Calculated properties

1. OH-terminated amorphous HfO2 (6.7 OH nm⁻²), reaction O-H* + HfCl4 → O-HfCl3* + HCl at a full inhibitor layer of butyl(dimethylamino)dimethylsilane (bound by SiMe2(nBu)(NMe2) + H* → SiC6H15* + C2H7N; 2.5 per nm²), 1.19 nm² cell: optB88-vdW//r2SCAN+rVV10 (remark: not checked against measurements; one patch of a glass that a learned potential made; the top may be a constrained point on the way into the layer) transition-state energy (relative to the separated reactants) 1.17 eV, shift of the transition-state energy by the inhibitor (inhibited less uninhibited surface, each at its best site) 2.66 eV
2. bare W(110), reaction C2H5S* → C2H4 + SH* at a full inhibitor layer of diethyl disulfide (bound by Et2S2 → 2 C2H5S*; 2.7 per nm²), 1.48 nm² cell: transition-state theory on r2SCAN+rVV10 (remark: this method missed its lab check on layers' densities and losses; with estimated vibrations) log10 of the prefactor of the forward reaction in s⁻¹ (250 °C) 13.1, log10 of the rate constant of the forward reaction in s⁻¹ (250 °C) 0.4
3. Si(100)-(2×1), with one OH and one H on each dimer, and every OH on the same side of the row, MoCl5 adsorbed on a full inhibitor layer of (dimethylamino)trimethylsilane (bound by SiMe3(NMe2) + H* → SiC3H9* + C2H7N; 3.4 per nm²), 1.18 nm² cell, gas at 10 Pa: transition-state theory on HSE06-D3(BJ)//r2SCAN+rVV10 (remark: not checked against measurements; its electronic state is in doubt; with estimated vibrations) log10 of the equilibrium fractional coverage by the intact molecule, ignoring reactions (400 °C) -8.9
4. clean TiN(100), reaction [CH3O3S]* + MoCl5 → Cl* + [CH3O3S]MoCl4* at a full inhibitor layer of methanesulfonic acid (bound by MeSO3H → CH3SO3* + ½ H2; 5.6 per nm²), 1.78 nm² cell: rev-vdW-DF2//r2SCAN+rVV10 (remark: not checked against measurements; from a constrained structure, not a true saddle; the adsorbed precursor is ionized, so this holds only at about one per cell) activation barrier (from the adsorbed state) 4.67 eV